According to r²SCAN, Sc5TiC4 (space group C2/m) has a ⟨V_Bader⟩(Sc) of 12.8 Å3, a ⟨V_Bader⟩(Ti) of 8.8 Å3 and a ⟨V_Bader⟩(C) of 17.3 Å3.
At the r²SCAN level, Ta2Co5AlB2 (space group P4/mbm) shows a magnetization of 0.43 T and a P(EF) of 79 %.